First-principles data

Calculations on a neutral Sc atom on In's site in clean (10-10)-oriented InN surface (surface supercell of 1.61 nm²) with r²SCAN+rVV10 yield a net atomic charge of Sc from Bader analysis, top layer of 1.86 e, a Bader charge of the Sc atom in the second atomic layer of 1.90 e, a third-layer Sc Bader charge of 1.91 e, an atoms-in-molecules charge of Sc, fourth atomic layer of 1.91 e and a Sc Bader charge, sixth atomic layer of 1.92 e.